formula	case	functional	remark	binding energy of the Co 2p3/2 photoemission line (zero at the Fermi level, calibrated using one measured line) [eV]
bare Co(0001)	surface Co atom (bonded to H and 9 Co, and to Si of the adsorbate; 0.1 Å above the adsorbate-free surface's top heavy atom) beside reacted SiH(NMe2)3 (split into C6H18N3Si (on Co) and H (on Co)), coverage 1.19 per nm²	r²SCAN ΔSCF on r²SCAN+rVV10 geometries	its lab check passed, but had no case like this; its calibration, in a metal, may not carry over; other products may be lower; about the mean of a spin-split line	778.42
bare CoSi2(111), ending in a Si-Co-Si trilayer	surface Co atom (bonded to 6 Si, and to C and Al of the adsorbate; 0.1 Å below the adsorbate-free surface's top heavy atom) beside intact adsorbed AlMe3, coverage 0.91 per nm²	PBEsol ΔSCF on r²SCAN+rVV10 geometries	its lab check passed, but had no case like this; its calibration, in a metal, may not carry over; at best metastable, as a reacted form is lower	778.44